Calculated properties

With revTPSS, we obtain for Y3HfInAlSi4 (space group Pm, No. 6) a density of 5.93 g/cm³ and a states at Fermi level of 0.40 per eV per atom.